First-principles data

Calculations on Cs2PtCl2Br2 (space group Pmm2) with vdW-DF3-opt2 yield a calculated bandgap of 1.67 eV.
Calculations on AgH₆IrKNa (space group F-43m) with r2SCAN (remark: doubtful: the cell and its end members may not have kept one structure) yield an alloy formation enthalpy from the Fm-3m parent compounds K₂NaIrH₆ and Ag₂NaIrH₆ of 12.72 meV per atom.
Calculations on Y2Si (space group Cmcm) with r2SCAN yield a density of states N(E) averaged over approximately E_F ± 0.2 eV of 0.400 states/eV per atom, a ħω_p (directional average) of 1.765 eV and an orientationally averaged ρλ figure of merit of 57.25 10⁻¹⁶ Ω m².
Calculations on CuNb₄Sc (space group P4/mmm) with r2SCAN yield a cell volume per atom of 17.7 Å3/atom.
With rev-vdW-DF2, we obtain for Al₂As₃In₂P (space group P-4m2) (biaxially strained by +2% in the (110) plane) a frequency of the lowest Γ-point optical mode (negative values denote imaginary frequencies) of 56.74 cm⁻¹.
With r²SCAN+SOC, we obtain for AuMg₄ (space group I4/mmm) a density of states N(E) averaged over approximately E_F ± 0.2 eV of 0.327 states/eV per atom.
With WC, we obtain for AlGa₂Ge (space group P4/mmm) a frequency of the lowest Γ-point optical mode (negative values denote imaginary frequencies) of -62.55 cm⁻¹.
Calculations on CdHgS₂ (space group P3m1) (biaxially strained by +2.4% in the (0001) plane) with MS2 yield a cell volume per atom of 26.4 Å3/atom.
With HSE06, we obtain for AlIn₃N₄ (space group P-43m) (same cell size and shape as ScIn₃N₄) a calculated minimum direct band gap of 1.170 eV.
Calculations on AgCr₄NiS₈ (space group F-43m) with LDA yield a density of states N(E) averaged over approximately E_F ± 0.4 eV of 0.513 states/eV per atom, a spin polarization near E_F of 49.35 % and a maximum atom-resolved spin moment of 2.397 μ_B.
Calculations on AlAs₂Ga (space group Pmm2) (same cell size and shape as GaAlP₂) with DD-r²SCANH yield a calculated minimum direct band gap of 2.011 eV.
With rigid-ion Morse (force field), we obtain for CaO₂Sr (space group R-3m) (remark: without LO-TO splitting) a highest Γ-point phonon frequency of 509 cm⁻¹.